CaYRhPd (F-43m), neutral vacancy on the Ca sublattice (V(Ca)), 32-atom cell, from the pure elements by HSE06 (remark: doubtful: it includes the strain energy of another functional's geometry) -> defect formation energy 2.57 eV
ordered In0.8Al0.2P0.2Sb0.8 (Imm2) by PET-OMAD-S (machine-learned potential) -> cell volume per atom 31.2 A^3/atom
Sc4P3Te (P63/mmc), S dopant on a P site (S(P)) (site 1 of 2), 1 in 18 by MS1 -> N(E) within ~0.4 eV of EF 0.290 states/eV per atom
YVO3 (Pnma), (100) surface, 11.2 Å film by r2SCAN -> E_surf 1.50 J/m2
V6WO12 (R-3), (11-20) surface, 8.9 Å film by r2SCAN (remark: doubtful: the gap is so narrow that the bands may be crossed or inverted) -> calculated E_gap 0.09 eV
BaPtZnIn (R3m), Al substituting for Pt, 1 in 8 by r2SCAN -> N(E) within ~0.4 eV of EF 0.517 states/eV per atom
ordered ZnSiAs0.5P1.5 (C2) by mBEEF (remark: doubtful: the cell isn't fully relaxed) -> cell volume per atom 19.5 A^3/atom
TiPdGe (P31m), Zr substituting for Ti, 1 in 9 by r2SCAN -> unit-cell parameter a 6.621 Å, c-axis lattice parameter 3.741 Å, average distance from the dopant site to its 11 nearest neighbors 2.899 Å, ΔV_atom/V_atom 1.213 %
Zr3SnN (Cmcm) by PBEsol -> N(E) within ~0.2 eV of EF 0.455 states/eV per atom, Voigt–Reuss–Hill shear modulus 69.68 GPa, Young's modulus (Voigt–Reuss–Hill average) 180.4 GPa, Poisson's ratio (Voigt–Reuss–Hill average) 0.295, isotropic aggregate VP 5.634 km s⁻¹, transverse wave speed cT in a polycrystalline solid 3.040 km s⁻¹
Al2GaTe3 (C2/m) by PET-OMat-S (machine-learned potential) -> θD from elastic constants 239.6 K
W2S3Se (Imm2), neutral O interstitial, 24-atom cell by r²SCAN+D3(BJ) -> maximum host-atom displacement 0.274 Å
Sr2Ga3 (Fdd2), Sn dopant on a Ga site (Sn(Ga)) (10-fold site), 1 in 18 by HSE06 -> N(E) within ~0.4 eV of EF 0.386 states/eV per atom
YScCu2 (110) surface (P4/mmm), 4.7 Å film by r2SCAN -> work function φ 3.30 eV
GaAl2N3 (10-10) surface (P31m), 14.1 Å film by HSE06 -> CBM depth below vacuum 2.58 eV
IrRhAl4, slab model of the (010) surface, about 7 Å thick (on the ordered crystal's own axes), with Pt for the outermost Al by PBEsol+DMFT -> max. long-lived d moment (PM state) 0.131 Bohr magnetons, maximum equal-time d-shell moment 1.154 Bohr magnetons, quasiparticle mass enhancement 1.056
silver indium diselenide (AgInSe2) (R-3m), As dopant on an In site (As(In)), 1 in 7 by WC -> calculated ε(lowest unoccupied) − ε(highest occupied) 0.091 eV